Calculated properties

[HSE06+D3] AgVO2(NO3) [P21/m]: computed direct band gap = 3.18 eV, crystal density = 4.08 g/cm³